DFT results

Task: estimate the r2SCAN molecular dynamics result for one impact of a neutral 25 eV Cl atom on HfO2(-111) (monoclinic, clean surface) (incident along the normal, on a line that passes 0.80 Å from O 1.2 Å below the top and 1.59 Å from Hf 1.2 Å below the top, slab at 0 K) (remark: one trajectory, not a mean).
Answer: final kinetic energy of the remaining atoms after 243 fs 11.52 eV, potential-energy increase ΔE_p in the final frame, at 243 fs 9.36 eV and energy dissipated by the damping representing the surrounding solid by the end of the 243 fs run 4.26 eV

Task: estimate the ωB97M-V//ωB97X-D3(BJ) result for the gas-phase dissociation SiI(NMe2)3⁻ → SiI(NMe2)2⁻ + NMe2 (remark: not checked against measurements; the ion is at best metastable; a dipole-bound anion wouldn't show in this basis).
Answer: ΔE_diss(0 K) 1.75 eV

Task: estimate the r2SCAN + a Boltzmann size-effect model result for L1₁-ordered PtCu ((11-20) top surface, current along [1-10-1], single crystal with fully diffuse surfaces) (remark: not checked against measurements; its bulk resistivity comes from a calculation that missed its lab check).
Answer: resistivity at 295 K for a film thickness of 5 nm 18.5 uOhm cm, resistivity at 295 K for a film thickness of 10 nm 12.3 uOhm cm and resistivity at 295 K for a film thickness of 20 nm 8.64 uOhm cm

Q: What does PBEsol on r2SCAN geometries give for a body-centered cubic W0.667Ti0.333 random alloy midway through 1/2[1-11] slip on the (110) plane (without segregation) (remark: not checked against measurements)?
A: The GSF energy is 1245 mJ/m².

Q: What does CCSD(T)//ωB97X-D3(BJ) give for the gas-phase dissociative ionization e⁻ + TeCl(OMe) → TeCl + OCH3⁺ (rearranged) + 2 e⁻ (remark: not checked against measurements)?
A: The thermochemical threshold E_th(0 K) is 9.44 eV.

Task: estimate the scalar-relativistic MP2 result for the isolated neutral N–La diatomic system (lowest electronic state found, relative to the separate atoms) (remark: not checked against measurements).
Answer: V(r = 0.5 Å) 778.8 eV, V(r = 0.6 Å) 442.6 eV, V(r = 0.7 Å) 268.3 eV, V(r = 0.8 Å) 167.0 eV, V(r = 0.9 Å) 101.8 eV and V(r = 1 Å) 58.99 eV

Task: estimate the PBE0-D3(BJ) result for the gas-phase reaction Hf(NMe2)3(NEtMe) → Hf(NHMe)(NMe2)3 + C2H4 (remark: not checked against measurements).
Answer: reaction enthalpy at 298 K 99.2 kJ mol⁻¹ and entropy change of the reaction at 298 K and 1 bar 179 J/(mol K)

Task: estimate the r2SCAN+rVV10 result for ZrO2:Ge (Pca2₁, Ge on 3.12% of cation sites) (stress-free, one quasi-random Zr31GeO64 cell).
Answer: cell volume per cation 33.85 Å³ and mean displacement of the anions along the polar axis from the cubic fluorite positions 0.265 angstrom